Computed values

Within PBEsol on r2SCAN geometries, the model's 52 O atoms bonded to two Hf and two Zr in the orthorhombic Hf0.5Zr0.5O2 in a stack of W(001)/orthorhombic Hf₀.₅Zr₀.₅O₂/W(001) stack (remark: atoms' shifts narrowly missed their lab check; one small model of the interface; the shift's zero is unsure by a few tenths of an eV) is found to have a mean initial-state O 1s binding-energy shift (relative to the mean line 3 to 5.5 Å from the metal in the orthorhombic Hf0.5Zr0.5O2) of 0.16 eV, a lowest initial-state O 1s binding-energy shift (relative to the mean line 3 to 5.5 Å from the metal in the orthorhombic Hf0.5Zr0.5O2) of -0.24 eV and a highest initial-state O 1s binding-energy shift (relative to the mean line 3 to 5.5 Å from the metal in the orthorhombic Hf0.5Zr0.5O2) of 0.76 eV.
F⁻ attack on an Y(OH)F(H₂O)-OY(OH)₂(H₂O) cluster representing Y₂O₃ with Y–O bond rupture in aqueous medium (microsolvated by 3 extra waters, 1 mol/L etchant, metal binds the entering ligand first) was studied in LC-ωPBE-D3(BJ)/SMD//B3LYP-D4 (remark: this method missed its lab check; the metal has fewer neighbors than in many solids, so may react far more easily than its film; the metal may hold too few waters; ωB97M-V's barriers on metals are below measured ones; forms with a further bridge, which can be much lower, were left out), where its maximum Gibbs energy rise from the reactants or any minimum to a later transition state at 25 °C equals 40.8 kJ/mol and its log10 of the reaction rate per bond in 1/s from the Eyring equation at 25 °C with 1 M etchant equals 5.6.
Within harmonic transition-state theory on rev-vdW-DF2, RuHCl(CO)₃(a) + H(a) → RuCl(CO)₃(a) + H₂(a) on RuAl(100) (Al-terminated) (remark: this method missed its lab check on barriers) is found to have a common logarithm of the rate constant of the forward reaction in s⁻¹ per site, at 200 °C and unit coverages of 1.7, a common logarithm of the rate constant of the forward reaction in s⁻¹ per site, at 300 °C and unit coverages of 3.6, a common logarithm of the rate constant of the forward reaction in s⁻¹ per site, at 400 °C and unit coverages of 4.9 and a log₁₀(k_−1/s⁻¹), reverse step, per site with θ = 1 for each reacting adsorbate, T = 300 °C of 3.1.
Within CCSD(T)//ωB97X-D3(BJ), gaseous InH2Br (name: bromodihydridoindium) (remark: not checked against measurements) is found to have an ionisation energy (vertical) of 10.21 eV, an adiabatic ionization energy of 9.77 eV, a vertical EA of 0.50 eV, an adiabatic EA of 1.12 eV and an anion VDE of 1.97 eV.
A surface Ta atom (bonded to 5 N, and to Si of the adsorbate; 0.6 Å below the adsorbate-free surface's top heavy atom) beside reacted SiH2Cl2 (split into ClH2Si (on Ta) and Cl (on Ta)) on clean (100) facet of the cubic polymorph of TaN (distorted structure) (adsorption density 0.65 nm⁻²) was studied in RPBE ΔSCF on r2SCAN+rVV10 geometries (remark: its lab check passed, but had no case like this; the thin slab distorts; the surface is metastable, as it has a lower form; the slab is probably too thin, so it may be 0.4 eV off; its calibration, in a metal, may not carry over; other products may be lower), where its binding energy of the Ta 4f7/2 photoemission line (zero at the Fermi level, calibrated using one measured line) equals 23.46 eV.
the polar Pca2₁ phase of Hf₀.₅Zr₀.₅O₂ with 6.25 cat.% Si ((001) film, -3% epitaxial strain, one Hf₁₅Zr₁₅Si₂O₆₄ SQS supercell) was studied in r2SCAN+rVV10, where its ECN of O equals 3.1 and its mean bond distance of O to its bonded neighbours equals 2.067 Å.
H(ads) on Rh(111) predosed with Si to 15.9 atoms per nm² (periodic surface cell of 1.57 square nanometres) was studied in RPBE//rev-vdW-DF2 (remark: the same calculation in rev-vdW-DF2 missed its lab check on clean surfaces), where its formation energy referenced to gas-phase H₂ equals 0.09 eV.
Within r2SCAN, an O vacancy near the interface of amorphous Al2O3 on amorphous InGaZn4O7 (5.2 Å into the amorphous Al2O3 from interface 1) (remark: one site in one model; shallow levels aren't counted; a nearby site is lower; a lower state of another sort isn't counted; includes a wider rearrangement of the stack; a lower structure may be missing) is found to have a stable charge q between the valence and conduction band edges of a-InGaZn₄O₇ of 2 e.
an isolated pair of neutral Mg and Ta atoms (lowest electronic state found, spin-unrestricted) was studied in scalar-relativistic r2SCAN, where its ⟨S²⟩(R = 0.25 Å) equals 3.75, its ⟨S²⟩(R = 0.3 Å) equals 3.75, its ⟨S²⟩(R = 0.35 Å) equals 3.75, its ⟨S²⟩(R = 0.4 Å) equals 3.75, its ⟨S²⟩(R = 0.45 Å) equals 3.76 and its ⟨S²⟩(R = 0.5 Å) equals 3.76.
Int2 (SiH₂(GeH₃)-GeH₃ + HF, Si–Ge cleavage, SiGe cluster model, aq.) (3 further explicit waters, etchant at 1 mol/L, associative path; at this point: with the bond broken and a new group on the center) was studied in ωB97M-V/SMD//B3LYP-D4, where its bond order (Wiberg) of the Si–Ge linkage to the departing fragment equals 0.04, its IAO-derived charge of the silicon center equals 0.91 e, its IAO charge q(Ge) of the leaving atom equals -0.27 e and its Wiberg bond order (WBO) of the new silicon–fluorine bond equals 0.57.
the MoO₂Br + Br⁻ channel of DEA to gaseous MoO₂Br₂ was studied in CCSD(T)//ωB97X-D3(BJ) (remark: not checked against measurements; some of this molecule's thresholds have a large triples correction), where its thermochemical onset at 0 K equals 0.31 eV.
AlMe2Cl adsorbed on hydroxylated wurtzite ZnO(10-10), with 3.0 terminal OH, 3.0 bridging OH and 3.0 H2O per nm² (adsorbed without dissociation, 0.75/nm²) was studied in r2SCAN+rVV10 (remark: a bond of the surface opens), where its q_ads (Bader, net) equals 0.03 e and its ΔE_vac on adsorption equals 0.68 eV.